Calculated properties

ωB97M-V/SMD//B3LYP-D4 predicts that Ta-O bond breaking by HF2⁻(aq) in Ta2O5 modeled as a TaO(OH)2-OTaO(OH)2 cluster (3 additional explicit waters, etchant concentration 1 mol/L, via initial coordination of the entering group to the metal) (remark: this method missed its lab check; the change with temperature is unreliable; the metal has fewer neighbors than in many solids, so may react far more easily than its film; the metal may hold too few waters; ωB97M-V's barriers on metals are below measured ones; forms with a further bridge, which can be much lower, were left out) has a Gibbs energy barrier at 80 °C (largest rise from the reactants or any minimum reached first) of 70.3 kJ/mol and a log10 of the Eyring rate per bond in s⁻¹ (80 °C, 1 mol/L of etchant) of 2.5.
ωB97M-V/SMD//B3LYP-D4 gives the aqueous cleavage of the Si-Br bond of Si(SiH3)3-Br (a cluster model of silicon after a halogen's etch) by HO2⁻ (keeping its O-O bond) (3 further explicit waters, etchant at 1 mol/L, associative path) (remark: this method missed its lab check; the change with temperature is unreliable; rough, as its top isn't a saddle) a Gibbs energy barrier at 80 °C (largest rise from the reactants or any minimum reached first) of 26.6 kJ/mol and a log10 of the Eyring rate per bond in s⁻¹ (80 °C, 1 mol/L of etchant) of 8.9.
ωB97M-V/SMD//B3LYP-D4 predicts that the reaction of HF with Hf(OH)3–OHf(OH)3 (model compound for HfO2) that cleaves the Hf–O linkage in aqueous solution (no further explicit waters, etchant at 1 mol/L, a path on which the metal first binds the new group) (remark: this method missed its lab check; the change with temperature is unreliable; the metal has fewer neighbors than in many solids, so may react far more easily than its film; the metal may hold too few waters; ωB97M-V's barriers on metals are below measured ones; forms with a further bridge, which can be much lower, were left out) has a Gibbs energy barrier at 80 °C (largest rise from the reactants or any minimum reached first) of 69.6 kJ/mol and a log10 of the Eyring rate per bond in s⁻¹ (80 °C, 1 mol/L of etchant) of 2.6.